Computed values

orthorhombic Nb2O5 [P2_12_12_1]
functional: DFT (r2SCAN)
remark: signs depend on the cell's orientation
piezoelectric stress constant (e14): 0.79 C m⁻²
piezoelectric stress constant (e25): 0.94 C m⁻²
piezoelectric stress constant (e36): 0.71 C m⁻²

tetragonal ClCuK4O15V5 [P4]
functional: r²SCAN and HSE06
remark: signs depend on the cell's orientation
piezoelectric stress constant (e14): -0.01 C m⁻²
piezoelectric stress constant (e15): 0.13 C m⁻²
piezoelectric stress constant (e31): 0.05 C m⁻²
piezoelectric stress constant (e33): 0.38 C m⁻²

tetragonal AlCu2GaS4 [I-4]
functional: DFT (r2SCAN)
remark: signs depend on the cell's orientation
piezoelectric stress constant (e14): 0.11 C m⁻²
piezoelectric stress constant (e15): 0.03 C m⁻²
piezoelectric stress constant (e31): 0.02 C m⁻²
piezoelectric stress constant (e36): 0.11 C m⁻²

SrAs [P-6m2]
functional: r²SCAN+rVV10 and r²SCAN
remark: signs depend on the cell's orientation
piezoelectric stress constant (e22): -0.18 C m⁻²

triclinic CoO24P6Sn2Ti3 [P1]
functional: r²SCAN+U and HSE06
remark: signs depend on the cell's orientation
piezoelectric stress constant (e11): 0.00 C m⁻²
piezoelectric stress constant (e12): 0.03 C m⁻²
piezoelectric stress constant (e13): 0.01 C m⁻²
piezoelectric stress constant (e14): -0.01 C m⁻²
piezoelectric stress constant (e15): -0.26 C m⁻²
piezoelectric stress constant (e16): 0.04 C m⁻²

PdCrSbO6 [P42nm]
functional: r²SCAN+U and PBEsol+U
remark: signs depend on the cell's orientation
piezoelectric stress constant (e15): -0.03 C m⁻²
piezoelectric stress constant (e31): 0.01 C m⁻²
piezoelectric stress constant (e33): 0.08 C m⁻²

orthorhombic Gd5O12Y3 [I2_12_12_1]
functional: r²SCAN and HSE06
remark: signs depend on the cell's orientation
piezoelectric stress constant (e14): 0.00 C m⁻²
piezoelectric stress constant (e25): 0.00 C m⁻²
piezoelectric stress constant (e36): 0.00 C m⁻²

monoclinic B3Ca4O10Tb [Cm]
functional: DFT (r2SCAN)
remark: signs depend on the cell's orientation
piezoelectric stress constant (e11): 0.27 C m⁻²
piezoelectric stress constant (e12): 0.48 C m⁻²
piezoelectric stress constant (e13): -0.19 C m⁻²
piezoelectric stress constant (e15): 0.25 C m⁻²
piezoelectric stress constant (e24): 0.28 C m⁻²
piezoelectric stress constant (e26): 0.65 C m⁻²

monoclinic CrSO4·3H2O [Cc]
functional: r²SCAN+U and HSE06
remark: signs depend on the cell's orientation
piezoelectric stress constant (e31): -0.01 C m⁻²
piezoelectric stress constant (e32): 0.00 C m⁻²
piezoelectric stress constant (e33): -0.59 C m⁻²
piezoelectric stress constant (e35): -0.09 C m⁻²

triclinic Al9B2CrO18 [P1]
functional: r²SCAN+U and HSE06
remark: signs depend on the cell's orientation
piezoelectric stress constant (e11): 0.02 C m⁻²
piezoelectric stress constant (e12): -0.01 C m⁻²
piezoelectric stress constant (e13): 0.01 C m⁻²
piezoelectric stress constant (e14): -0.01 C m⁻²
piezoelectric stress constant (e15): 0.01 C m⁻²
piezoelectric stress constant (e16): 0.03 C m⁻²

trigonal B2K3Nb3O12 [P31m]
functional: DFT (r2SCAN)
remark: signs depend on the cell's orientation
piezoelectric stress constant (e11): -0.30 C m⁻²
piezoelectric stress constant (e15): -0.20 C m⁻²
piezoelectric stress constant (e31): 0.25 C m⁻²
piezoelectric stress constant (e33): -4.37 C m⁻²

EuAl3(BO3)4 [C2]
functional: r²SCAN and HSE06
remark: signs depend on the cell's orientation
piezoelectric stress constant (e34): -0.41 C m⁻²
piezoelectric stress constant (e36): 0.23 C m⁻²

tetragonal As2CaF2Fe2Sr [P4mm]
functional: r²SCAN and PBEsol+U
remark: signs depend on the cell's orientation
piezoelectric stress constant (e15): -0.18 C m⁻²
piezoelectric stress constant (e31): -0.06 C m⁻²
piezoelectric stress constant (e33): 0.00 C m⁻²

orthorhombic As4Fe [C222_1]
functional: DFT (r2SCAN)
remark: signs depend on the cell's orientation
piezoelectric stress constant (e14): -0.16 C m⁻²
piezoelectric stress constant (e25): -0.29 C m⁻²
piezoelectric stress constant (e36): 0.36 C m⁻²

Mg4B6O13 [I-43m]
functional: DFT (r2SCAN)
remark: signs depend on the cell's orientation
piezoelectric stress constant (e14): 0.12 C m⁻²

orthorhombic S4SnSr2 [Ama2]
functional: r²SCAN+rVV10 and r²SCAN
remark: signs depend on the cell's orientation
piezoelectric stress constant (e15): -0.52 C m⁻²
piezoelectric stress constant (e24): 0.17 C m⁻²
piezoelectric stress constant (e31): -0.37 C m⁻²
piezoelectric stress constant (e32): -0.03 C m⁻²
piezoelectric stress constant (e33): 0.33 C m⁻²